1. SrO2 (Immm), (100) surface, 10.5 Å film: GW (G₀W₀@r²SCAN) (remark: doubtful) theoretical smallest direct gap 4.149 eV
2. Y-Ag-Al compound YAg6Al4 (P-6m2), substitutional Cd impurity at the Ag site (Cd_Ag) (11-fold site), 1 of 18 replaced: r2SCAN substitution energy 0.2 eV
3. Cs4Mg2SnSi (cesium magnesium tin silicide) (Amm2): BEEF-vdW (remark: doubtful) hole mass (harmonic mean over directions) 0.928 m_e
4. Hf5ZrGa2O2 (Amm2): SevenNet-l3i5 (machine-learned potential) formation energy -1.3 eV per atom
5. Rh5Si3 (Pbam), (010) surface, 15.2 Å film: PBEsol surface energy 2.3 J/m²
6. TiCrAs (titanium chromium arsenide) (P-62m), (10-10) surface, film thickness 11.4 Å: r2SCAN (remark: doubtful) density of states within about 0.2 eV of the Fermi level 0.575 states/eV per atom, spin polarisation near the Fermi level 12.41 %, largest spin moment on one atom 3.228 μB
7. BaMgAgGe2 (barium magnesium silver germanide) (I-4m2), (100) surface, film thickness 6.8 Å: r2SCAN density of states within about 0.2 eV of the Fermi level 0.453 states/eV per atom
8. Sc8C3NS3 (R-3m), substitutional Hf impurity at the Sc site (Hf_Sc) (6-fold site), 1 of 16 replaced: optB88-vdW density of states within about 0.4 eV of the Fermi level 0.364 states/eV per atom
9. CrIr7 (Fm-3m): PBEsol lattice constant a 7.613 Å
10. SrCuNiP2 (strontium copper nickel phosphide) (I-4m2), (100) surface, film thickness 10.0 Å: PBEsol surface energy 1.1 J/m²
11. Nb3Bi (Pm-3n): LDA density of states within about 0.4 eV of the Fermi level 0.722 states/eV per atom
12. SnGe2Te3 (P3m1), neutral O interstitial, 24-atom cell: r²SCAN+rVV10 largest shift of a host atom 0.981 Å
13. TaTi5Fe2 (P-4m2): MACE-MPA-0 (machine-learned potential) elastic Debye temperature 272.6 K
14. Mg-Pd-Au-Bi compound Mg2Pd4AuBi (R-3m), (11-20) surface, film thickness 4.5 Å: AM05 density of states within about 0.2 eV of the Fermi level 0.542 states/eV per atom
15. CsAgCl3 (cesium silver chloride) (I4/mmm), neutral Ag-site vacancy (V_Ag) (4-fold site), 40-atom simulation cell, with respect to the elemental phases: r2SCAN formation energy 1.9 eV
16. Nb-W compound NbW2 (P-3m1), (0001) surface, film thickness 11.0 Å: r²SCAN+SOC density of states within about 0.2 eV of the Fermi level 0.805 states/eV per atom